Simulation summary

Formula; System; Theory; Remark; d_min(H_ads-Ir_surf) [angstrom]; Largest change in d(C–H) from the free to the adsorbed molecule [angstrom]; Largest change in d(Al–C) from the free to the adsorbed molecule [angstrom]
AlHMe2 adsorbed on bare Ir(111); coverage 0.98 per nm², intact; r2SCAN+rVV10; at best metastable, as a reacted form is lower in r2SCAN+rVV10; 1.99; 0.038; 0.033